Computed values

## orthorhombic SnICl (Pnma)
r2SCAN meta-GGA results
electron effective mass in the lightest direction: 0.33 mₑ
largest principal value of the conduction-band effective mass tensor: 1.37 mₑ
energy separation to the next conduction band at the CBM: 0.22 eV
closest approach in energy of the next band to the lowest conduction band in the vicinity of the CBM: 0.00 eV
abs(E_c↑ − E_c↓): 0.00 eV
smallest principal effective mass of holes: 1.87 mₑ

## LaTaO4 (Pbca)
r2SCANh results
computed smallest direct gap: 4.13 eV
computed E_g^SOC: 4.12 eV
density: 7.70 g/cm^3
energy above the convex hull of competing phases: 19 meV atom⁻¹

## trigonal Be₂Si₈C₉ (P3m1)
r2SCAN meta-GGA results
bulk modulus B_0: 216 GPa

## monoclinic Sc₂Ti₂N₃ (C2/m)
r2SCAN meta-GGA results
G: 138 GPa
Young's modulus: 332 GPa

## orthorhombic ZnMnO₂ (Pmn2₁), (100)-oriented surface
r2SCAN meta-GGA results
γ_surf: 1.11 J/m2

## orthorhombic CsHgSb (Pbca)
r2SCAN meta-GGA results
cell volume per atom: 40.1 A^3/atom

## cristobalite-type BPO₄, temperature: 300
HSE06 hybrid DFT results
κ_L along the highest-κ_L direction (BTE, HSE06, 300 K): 51.06 W/(m K)
average isotopically pure lattice thermal conductivity at 300 K (BTE, HSE06): 48.55 W/(m K)
four-phonon scattering fraction for heat-carrying phonons at 300 K (BTE, HSE06): 11.7 %
Λ_50 at 300 K (phonon BTE, HSE06): 44.6 nm
κ_L along a at 300 K (HSE06, BTE): 51.06 W/(m K)
lattice thermal conductivity along the b axis at 300 K from the Boltzmann transport equation with HSE06: 51.06 W/(m K)

## rhombohedral CoBO₃ (R-3c), temperature: 300
Boltzmann equation in r2SCAN results
Tr(κ_L)/3 at 300 K from DFT (r2SCAN) and the Boltzmann transport equation: 68.54 W/(m K)
lattice thermal conductivity along the least conductive direction at 300 K (r2SCAN): 64.6 W/(m K)
lattice thermal conductivity anisotropy ratio κ_max/κ_min at 300 K (BTE, r2SCAN): 1.09
mean fractional phonon linewidth at T = 300 K from r²SCAN Boltzmann transport calculations: 0.45 %
ratio of coherence conductivity κ_c to total lattice thermal conductivity κ_L at 300 K (BTE with the r2SCAN functional): 0.49 %

## orthorhombic HfZr₂N₄ (Imma), (001)-oriented surface
r2SCAN meta-GGA results
γ_surf: 1.27 J/m2

## LiSrS (P4/nmm)
r2SCAN meta-GGA results
density: 2.52 g/cm^3
energy above the convex hull of competing phases: 91 meV atom⁻¹
cohesive energy per atom: 3.66 eV/atom
Fermi-level density of states: 0.26 per eV per atom

## cubic Cu₃MoO₆ (Pa-3), double counting: following, kelvin: 600
r2SCAN+DMFT at 600 K, paramagnetic results
largest long-lived local moment along one axis in paramagnetic DMFT: 0.85 μ_B
largest equal-time local moment along one axis in DMFT: 0.94 μ_B

## ScGa2RhO6 (Cm)
r2SCAN meta-GGA results
bulk modulus B_0: 169 GPa

## Cu3GeO4 (R3m), (0001) surface
r2SCAN meta-GGA results
γ_surf: 0.64 J/m2

## Ti₂InN MAX phase
r2SCAN meta-GGA results
bulk modulus B_0: 151 GPa

## orthorhombic Cs₂TlAs₃P₄ (Pnma)
r2SCAN+rVV10 results
max. AOFM for longitudinal acoustic waves: 695.57 10⁻¹⁵ s³/kg
maximum Brillouin figure of merit n⁷p²/(ρv): 5447.1 10⁻⁹ m² s/kg
pressure coefficient of the mean refractive index: 119.51 10⁻³ per GPa
highest photoelastic stress coefficient: 144.8 per TPa

## InTe (R3m)
r2SCAN+rVV10 results
density: 5.63 g/cm^3
energy above the convex hull of competing phases: -41 meV atom⁻¹
cohesive energy per atom: 3.01 eV/atom
experiment: InTe (tetragonal, I4/mcm): density 6.29 g/cm³

## tetragonal Nb₅SiSb₂ (I4/mcm), (100)-oriented surface
r2SCAN+rVV10 results
γ_surf: 1.83 J/m2

## Al5BO5 (P3), (11-22) surface
r2SCAN meta-GGA results
remark: may be polar
γ_surf: 1.65 J/m2

## InAl3As4 (I-42m)
HSE06 hybrid DFT results
computed bandgap energy: 2.14 eV

## tetragonal TiSnO₄ (I4₁md), temperature: 300
Boltzmann equation in PET-MAD, on a structure that the potential relaxed and DFT didn't results
κ_C/(κ_P + κ_C) at 300 K (phonon BTE, ML potential): 14.84 %
4-phonon scattering normalised by total scattering for heat-transporting modes at 300 K (phonon Boltzmann equation, MLFF): 19.4 %
thermal-conductivity-weighted median phonon mean free path at 300 K from the BTE with a machine-learning interatomic potential: 9.1 nm
MLIP lattice thermal conductivity in the a direction at 300 K from the phonon BTE: 4.97 W/(m K)
lattice thermal conductivity along the b axis at 300 K from the Boltzmann transport equation with a machine-learning potential: 4.97 W/(m K)
c-axis lattice thermal conductivity at 300 K from the Boltzmann transport equation with a machine-learned potential: 6.13 W/(m K)

## trigonal BiRh₃S₆ (P-31c)
r2SCAN+rVV10 results
G: 37 GPa
Young's modulus: 96 GPa

## tetragonal MgGa₂GeN₄ (I-42m)
HSE06 hybrid DFT results
computed smallest direct gap: 3.43 eV

## orthorhombic K₂ZnSn (Cmcm)
HSE06 hybrid DFT results
cell volume per atom: 36.3 A^3/atom

## tetragonal Ni₃CdZn₂Al₁₂ (P4/mmm)
DFT (PBEsol) results
cell volume per atom: 16.5 A^3/atom